Calculated properties

the Σ11 (113)[1-10] symmetric tilt grain boundary in L12 Al3Sc
functional: PBEsol + Landauer transport
remark: the same calculation in r2SCAN missed its lab check on pure metals' clean boundaries
specific resistance: 1.72 fΩ m²
average electron reflection coefficient: 49.6 %
areal Landauer conductance: 0.2894 ×10¹⁵ S/m²

bare Cu(111), S atom (bonded to H, and to 3 Cu of the surface) of intact adsorbed SH, coverage 1.14 per nm²
functional: RPBE ΔSCF on r2SCAN+rVV10 geometries
remark: not checked against measurements
EB(S 2p3/2) + Φ(adsorbate-free surface) − EB(S 2p3/2 of S bonded to 2 H in gas-phase H2S): -3.56 eV

amorphous InGaZnO4 generated with a cooling rate of 270 K/ps, mean spectrum of 8 random O atoms, no defects, quench #2, broadening = 1 eV, energy calibrated to expt. ZnO peak
functional: r2SCAN with half a core hole
remark: not checked against measurements; a learned potential made the glass
cross section at the 1st of 2 maxima in the O K-edge NEXAFS spectrum: 0.95 Mb
cross section at the 2nd of 2 maxima in the O K-edge NEXAFS: 0.96 Mb

Si_ad on Ir/Si-terminated IrSi(010) (MnP prototype), ideal bulk termination
functional: r2SCAN + transition-state theory with r2SCAN vibrations
remark: this method missed its lab check on pure metals' adatoms; the perfect crystal would probably distort at 0 K; this ideal face wouldn't be stable in equilibrium; the crystal distorts easily, so it may depend on the cell; may not be converged with the cell's size
common logarithm of the surface mass-transport product δD (cm³/s) for diffusion along [100] in stoichiometric material at 100 °C: -31.8
common logarithm of the surface mass-transport product δD (cm³/s) for diffusion along [100] in stoichiometric material at 300 °C: -24.3
common logarithm of the surface mass-transport product δD (cm³/s) for diffusion along [100] in stoichiometric material at 400 °C: -22.3

monoclinic hafnium(IV) oxide, iron at the hafnium position, most favourable atomic arrangement for each defect charge
functional: DD-r2SCAN
remark: the supercell may bias an open shell's anisotropy; not checked against measurements
dΔE_f/dε for (001) in-plane biaxial strain (positive in tension), q = -1, εF = 0 at the VBM: 50 meV/%
slope of defect formation energy vs. tensile strain, uniaxial stress along [100], charge -1, Fermi level at the valence band edge: -30 meV/%

W native oxide, modeled as a-WO3 with 4.1 OH/nm², reaction O-H* + Hf(NMe2)4 → O-Hf(NMe2)3* + HNMe2 (Hf(NMe2)4 = tetrakis(dimethylamido)hafnium) at a full inhibitor layer of acetic acid (bound by AcOH + OH* → C2H3O2* + H2O; 3.4 per nm²), less one molecule per cell,, 1.46 nm² supercell
functional: r2SCAN+rVV10
remark: not checked against measurements; its electronic state is in doubt; may be too low, as electrons probably enter the slab's coarsely sampled conduction band; one patch of a glass that a learned potential made
reaction energy to the fully separated products, referenced to the separated reactants: -1.43 eV

an O vacancy near the interface of SiO2 on Si(001) (model 2), 1.4 Å into the Si from interface 1, total charge 0, reaction: Si-Si + HF → Si-F + H-Si
functional: HSE06
remark: one path at one site in one model; may include a change elsewhere in the stack; not checked against measurements
forward activation energy: 1.61 eV
reverse activation energy: 1.91 eV
reaction energy, ΔE: -0.30 eV

an adlayer of NH on Al/Co-terminated CoAl(110), 0.91 nm² cell
functional: optB88-vdW//rev-vdW-DF2
remark: not checked against measurements; the surface itself rearranges; may be far too high, as forms that rebuild the surface were set aside
average formation energy per adsorbate with respect to NH3 and H2 gases, 15.4 adsorbates/nm²: 0.31 eV